First-principles data

- parallel bilayer of CdI2-type ZnCl2 on GaS in AbbA CaB stacking, stacking sequence read from the bottom up, capital letters denote anions, lattice-matched by strain: optB86b-vdW (remark: not checked against measurements) energy relative to AbbA BcA stacking 0.43 meV per unit cell, interlayer spacing between the facing atomic planes 3.119 Å, electrostatic potential step (vacuum above minus below) 88.3 mV, interlayer shear mode of rigid layers 16.5 cm-1, interlayer breathing mode of rigid layers 33.2 cm-1